Computed values

With VASP (PBEsol with hybrid band edges), we obtain for a crystal of GaP grown at anion share 0.48 and a temperature of 1000 °C, with zinc doping of 10^19.3 per cm³ a common logarithm of the number of holes per cubic centimeter of 19.24, an acceptor ionization energy EA of 0.0451 eV and a supersaturation (μ − μ_sat) of -0.196 eV.
Calculations on NaTeF5 (space group Cm, no. 8) (gap: HSE06, wavelength: 589, thickness: 500) with r2SCAN with independent particles and HSE06's gap, at 589 nm yield a n at 589 nm (for ħω < direct Eg) of 1.53 and a birefringence at 589 nm (if below the direct band gap) of 0.105.
With r2SCAN+rVV10, we obtain for Ca2P2Se6 (space group P21/c, no. 14) a density ρ of 4.14 g/cm³, an energy relative to competing phases of -94 meV/atom and an atomisation energy per atom of 3.84 eV atom⁻¹.
With r²SCAN, we obtain for the (150) surface of HfTiZnN (space group Cmcm) a workfunction of 3.7 eV.